Computed values

When Ag3Ca2Sc (P4/mmm) is calculated with r²SCAN, the energy of formation is -0.27 eV/atom. When Al3CuRh2 (Cmmm) is calculated with PET-OMat-S (machine-learned potential), the volume is 13.5 Å³/atom. When Rb2NaInF6 (I4/m) (+1.2% biaxial strain in the (110) plane) is calculated with PBEsol, the lattice constant c is 8.803 Å, the density is 4.215 g/cm³, the mean distance to the nearest neighbour is 2.280 Å, the shortest distance from In to its first shell of neighbours is 2.076 Å, the longest distance from In to its first shell of neighbours is 2.089 Å and the strain normal to the (110) plane is -0.690 %. We ran PBEsol on CsLiCu2Br4 (I222) (+0.5% uniaxial strain along [100]) and found that its volume is 30.9 Å³/atom. We ran PBEsol on Lu3SeP2 (Immm) and found that its lowest optical phonon at the zone centre (negative if imaginary) is 78.89 cm⁻¹. We ran BLYP on Al2NP (P3m1) (+1% biaxial strain in the (0001) plane) and found that its calculated smallest direct gap is 0.166 eV. We ran SCAN+rVV10 on In2S2Te (Cc) and found that its volume is 29.9 Å³/atom. When HgLi2Te2 (I4/mmm) is calculated with GW (G0W0 from PBEsol), the onset of strong absorption (10 per μm) is 3.150 eV, the reflectance at 589 nm is 21.66 %, the refractive index at 589 nm is 2.734, the extinction coefficient at 589 nm is 0.130, the refractive index at 193 nm is 1.936 and the extinction coefficient at 193 nm is 2.135. We ran r2SCAN+D3(BJ) on indium orthotantalate (InTaO4) (C2/m) and found that its lowest optical phonon at the zone centre (negative if imaginary) is 29.14 cm⁻¹, its mean electronic relative permittivity is 3.762 and its long-wavelength refractive index (mean over directions) is 1.940. We ran LDA on Al2CS (P-4m2) and found that its mean electron mass is 0.26 m_e. When Nb4Co5Ir3 (P2/m) is calculated with PBEsol, the density of states within about 0.4 eV of the Fermi level is 1.415 states/eV per atom, the spin polarisation near the Fermi level is -4.78 % and the highest zone-centre vibration of the computed cell is 357.1 cm⁻¹. When Tl2SCl6 (Immm) is calculated with HLE17 (remark: doubtful), the mean electron mass is 0.77 m_e. When Ga2NP (R3m) (+3% biaxial strain in the (0001) plane) is calculated with BEEF-vdW (remark: without LO-TO splitting), the top optical phonon is 588 cm-1. When ordered Bi2Te1.5S1.5 (Pmn21) is calculated with r2SCAN+D3(BJ), the volume is 31.4 Å³/atom. We ran PBEsol on As2GaIn4Sb3 (R3m) and found that its shear modulus (Hill average) is 22.93 GPa, its Young's modulus (Hill average) is 59.41 GPa, its elastic constant C11 is 81.95 GPa, its elastic constant C12 is 33.69 GPa, its elastic constant C13 is 28.67 GPa and its elastic constant C33 is 89.86 GPa. We ran MACE-MPA-0 (machine-learned potential) on MnMo2Ti (F-43m) and found that its energy of formation is -0.13 eV/atom. We ran r²SCAN on plumbous chloride (PbCl2) (P21/m) (remark: without LO-TO splitting) and found that its top optical phonon is 193 cm-1. When AlCl4MoO (C2/m) is calculated with HSE06 (remark: doubtful), the largest spin moment on one atom is 0.550 μB. When B3N2P (I-4m2) is calculated with PBEsol, the static permittivity is 9.8. We ran r²SCAN on MgCN2 (R-3m) (+1% uniaxial strain along [0001]) and found that its energy relative to the unstrained cell is 1.258 meV/atom and its uniaxial stress, positive in tension is 3.773 GPa. When BaTe2Y (R-3m) is calculated with MACE-MPA-0 (machine-learned potential), the elastic constant C44 is 38.15 GPa, the Poisson's ratio (Hill average) is 0.268, the longitudinal speed of sound in a polycrystal is 3.704 km/s, the transverse speed of sound in a polycrystal is 2.086 km/s and the elastic Debye temperature is 210.3 K. We ran PBEsol on Hg2SiS4 (I-42m) and found that its bulk modulus is 35 GPa. We ran PBEsol on Zr4C2SbP (P-6m2) and found that its lowest optical phonon at the zone centre (negative if imaginary) is 85.98 cm⁻¹, its resistivity from phonons at 300 K (in the basal plane) is 55.48 μΩ cm, its resistivity from phonons at 300 K (along c) is 191.7 μΩ cm, its electron-phonon coupling constant λ is 0.837 and its electrons' mean free path at 300 K is 2.975 nm. We ran PBEsol on LaGa6Si (P4/mmm) (remark: without LO-TO splitting) and found that its top optical phonon is 261 cm-1.